DFT results

Task: estimate the r2SCAN result for MnPd15PS15 (#1).
Answer: modulus of rigidity 31 GPa and E-modulus 86 GPa

Task: estimate the r2SCAN+rVV10 result for pyrite-type ZnSe2 (#205).
Answer: V/N 21 A^3/atom

Task: estimate the r2SCAN result for CoTaN2 (#166).
Answer: net spin moment 0.5 μ_B/atom

Task: estimate the r2SCAN result for Zr3Cd2B4 (#164).
Answer: crystallographic density D_x 7.04 g cm⁻³, energy relative to the most stable decomposition products 20 meV per atom, atomization energy per atom 5.62 eV per atom and density of states at the Fermi level 0.22 per eV per atom

Q: What does r2SCAN+rVV10 give for GeS2 (#137)?
A: The heat of formation is -0.4 eV per atom.
Measurements on GeS2 (phase not stated) find a formation enthalpy of -125.4 kJ/mol (298 K).

Q: What does r2SCAN give for the Bi3Ru3O11 (1 1 0) surface (#201)?
A: The surface energy per unit area is 1.1 J/m².

Q: What does r2SCAN give for YScS3 (#161)?
A: The net spin moment is 0.0 μ_B/atom.

Q: What does r2SCAN give for Zr3Ge2C2 (#164)?
A: The net spin moment is 0.0 μ_B/atom.

Task: estimate the r2SCAN+rVV10 result for Ca4PBr5 (P21/m).
Answer: modulus of rigidity 14 GPa and E-modulus 35 GPa

Q: What does derived from HSE06, and from the study of self-trapping (r2SCAN, with the carrier's self-interaction removed), with any spin-orbit correction give for K4Zn3H2F8 (#139)?
A: The computed energy gap, corrected for any spin-orbit coupling, minus the depth of the self-trapped hole (STH) state measured from the VBM is 3.01 eV.

Q: What does r2SCAN give for Mn5Si2 (P41212) (remark: the magnetic order is undecided)?
A: The net spin moment is 0.1 μ_B/atom.

Task: estimate the r2SCAN+rVV10 result for GaTaW8Se6S12 (#194).
Answer: heat of formation -0.8 eV per atom